crystal, space group, theory, result
orthorhombic TiSnPb₂O₆, #38, PBEsol, density 8.577 g/cm³; mean distance to the nearest neighbour 2.044 Å; lattice constant a 3.993 Å; lattice constant b 7.963 Å; lattice constant c 8.244 Å; mean distance from the Sn site to its 6 nearest neighbours 2.058 Å
tetragonal AlSrS₂F, #123, PBEsol, density 3.760 g/cm³; mean distance to the nearest neighbour 2.332 Å; lattice constant a 4.783 Å; lattice constant c 3.816 Å; mean distance from the Sr site to its 22 nearest neighbours 3.487 Å